| Compound | Symmetry | System | Functional | Remark | Result |
|---|---|---|---|---|---|
| HfZrO4 (hafnium zirconate) | No. 7 | fluorine-vacancy pair (F_O–V_Zr), an ordered alloy | HSE06 | the host may rearrange around F_O–v_Zr(0); F_O–v_Zr can rearrange into a lower defect; v_Zr(0) can rearrange into a lower defect; the host may rearrange around v_Zr(0); v_Zr can rearrange into a lower defect | pairing energy (isolated defects minus complex) for neutral pair from neutral constituents 4.69 eV |
| Dy3K4NdTe8 | No. 166 | Dy–Nd antisite pair, charge: 0 | r2SCAN+rVV10 | - | swap energy ΔE_swap for two nearby atoms -0.02 eV |
| Mg3O4Zn | No. 65 | magnesium-on-zinc antisite defect, in the growth that favours it most | r2SCAN with HSE06 band edges | Its formation energy is below zero at every Fermi level, so either the crystal takes up this defect in bulk, or a competing phase that would limit it isn't listed | formation energy in the 0 charge state with the Fermi level at the valence band maximum -0.29 eV |
| YCu2O4 | C2/c | neutral Y vacancy, Y-rich | r²SCAN | - | formation energy E_f 12.03 eV |
| AlAs8Ga7 | No. 216 | arsenic-on-aluminum antisite defect, in the growth that favours it most | r2SCAN with HSE06 band edges | further charges may be stable | formation energy in the +2 charge state with the Fermi level at the valence band maximum 0.38 eV; formation energy in the +1 charge state with the Fermi level at the valence band maximum 0.75 eV; formation energy in the 0 charge state with the Fermi level at the valence band maximum 1.58 eV |
| ZnInGaO4 (IGZO) | No. 160 | indium-on-gallium antisite defect, in the growth that favours it most | r2SCAN with HSE06 band edges | - | midgap formation energy 0.41 eV |
| C3Eu4I3LiN6 | No. 194 | (11-22) face, half a plane of Eu termination above half a plane of I, half a plane of N, half a plane of LiC, half a plane of N, half a plane of I, half a plane of Eu and N | r²SCAN | - | scalar surface stress ½ Tr f (positive if tensile) -0.1 N/m |
| Cd0.886Hg0.114Te | No. 216 | chemically disordered alloy | r2SCAN+rVV10 | - | average volume per atom 34.6 Å3/atom |
| Rb6InP3S14 | C2/c | interstitial H | r2SCAN+rVV10 with HSE06 band edges | - | unpaired electron number in the q = +1 state 0.00; unpaired electron number in the q = 0 state 1; unpaired electron number in the q = -1 state 0.00 |
| BaMg4Si3 | P4/mmm | (001) surface, ending in half a plane of Ba over Si | r²SCAN | - | E_vac − E_F 2.78 eV |
| Ni2Ge | Pnma | dilute Ag solute | r²SCAN | it replaces Ge; with a chemical potential of -0.4 eV for the replaced atom | solution energy relative to the elemental solute 1.11 eV |
| antifluorite diberyllium carbide | - | hydrogen in an interstitial position | HSE06 | - | (+/−) defect level above the top of the valence band 1.44 eV; (+/−) defect level below the bottom of the conduction band 0.47 eV |
| FK3O4Se | No. 140 | oxygen-site vacancy, in the growth that favours it most | r2SCAN with HSE06 band edges | further charges may be stable | formation energy in the +1 charge state with the Fermi level at the valence band maximum -1.08 eV; formation energy in the 0 charge state with the Fermi level at the valence band maximum 0.25 eV |
| HgPbSr | No. 186 | neutral mercury-site vacancy, Hg-rich | r²SCAN | - | formation energy E_f 0.61 eV |
| alpha-NaFeO2-type HfN2Sr | - | hafnium-site aluminum, in the growth that favours it most | r2SCAN with HSE06 band edges | - | midgap formation energy 3.06 eV |
| Fe0.125Ga0.875As | No. 216 | chemically disordered alloy | HSE06 | HSE06's gap comes out narrower than the semilocal one, so one of them is wrong | theoretical VBM–CBM gap 0.11 eV |
| Sc5SiSn3 | No. 193 | (10-10) face, Sn termination above Sc | r²SCAN | - | surface energy per unit area 1.19 J/m² |
| BO9Pr3W | No. 173 | neutral oxygen-site vacancy, site 6c at 0.2 0.73 0.66, O-rich | r²SCAN | - | ΔE_f without atomic relaxation 5.83 eV; change in total magnetization ΔM (4f moments not counted) 0.0 μB |
| AlPS4 (aluminium thiophosphate) | No. 112 | sulfur-site chlorine, in the growth that favours it most | r2SCAN+rVV10 with HSE06 band edges | - | formation energy in the +1 charge state with the Fermi level at the valence band maximum 0.26 eV; formation energy in the 0 charge state with the Fermi level at the valence band maximum 1.35 eV; formation energy in the -1 charge state with the Fermi level at the valence band maximum 3.37 eV |
| B2Fe5Ga2 | No. 64 | (110) face, Fe termination above Fe and B | r²SCAN | - | E_vac − E_F 4.17 eV |
| α-trizinc divanadate | - | (010) face, half a plane of ZnO2 termination above VO2 | r²SCAN | - | scalar surface stress ½ Tr f (positive if tensile) -0.9 N/m |
| Cu2S2SeSi | No. 44 | selenium-site nitrogen | r2SCAN with HSE06 band edges | - | (0/−) defect level above the top of the valence band 0.06 eV; (0/−) defect level below the bottom of the conduction band 1.21 eV |
| Ba6Ga5O | No. 167 | (10-14) face, Ba termination above Ba and 2 Ga | r²SCAN | - | scalar surface stress ½ Tr f (positive if tensile) 0.8 N/m |
| LaRhSi2 | No. 63 | (001) face, LaRhSi2 termination above LaRhSi2 | r²SCAN | - | scalar surface stress ½ Tr f (positive if tensile) 2.0 N/m |
| cuprite (red copper oxide) | - | magnesium-vacancy pair (Mg_Cu–V_O) | HSE06 | Mg_Cu–v_O(+1) has rearranged away from the named sites | pairing energy (isolated defects minus complex) for (Mg_Cu–V_O)^{+} formed from Mg_Cu^{+} + V_O^{0} 0.22 eV |
| C6H6CdN10O2S | No. 2 | (101) face, 2 O (out of C2H2O2N) termination above S (out of NS), N (out of NS), N, HN2, C2H2N (out of C2H2O2N) and CHN, from the bulk band edges | HSE06 | - | E_vac − E_VBM 7.26 eV |
| NaO8Ta3 | No. 72 | sodium interstitial | HSE06 | - | (+/0) defect level above the top of the valence band 4.22 eV; (+/0) defect level below the bottom of the conduction band 0.01 eV |
| AlCu2InS3Se | No. 1 | (10-1) face, S termination above In, S and Al, from the bulk band edges | HSE06 | - | E_vac − E_VBM 6.00 eV |
| PtAs2 | Pa-3 | Sn on As's site | HSE06 | - | (0/−) defect level above the top of the valence band 0.00 eV; (0/−) defect level below the bottom of the conduction band 0.61 eV |
| CaLa2B10O19 (lanthanum calcium borate) | No. 5 | (001) face, half a plane of O termination above O and LaBO2, from the bulk band edges | HSE06 | - | electron affinity χ 0.13 eV |
| Au3O6Sc | No. 2 | oxygen-site carbon, site 2i at 0.18 0.14 0.65, in equilibrium with the phases into which the crystal would decompose | r2SCAN with HSE06 band edges | further charges may be stable | formation energy in the 0 charge state with the Fermi level at the valence band maximum 7.21 eV; formation energy in the -1 charge state with the Fermi level at the valence band maximum 8.79 eV; formation energy in the -2 charge state with the Fermi level at the valence band maximum 10.83 eV |
| Ba3Nb2O18P4 | No. 2 | oxygen-site fluorine, site 2i at 0.23 0.57 0.6, in the growth that favours it most | r2SCAN with HSE06 band edges | - | formation energy in the +1 charge state with the Fermi level at the valence band maximum -3.02 eV; formation energy in the 0 charge state with the Fermi level at the valence band maximum 0.45 eV |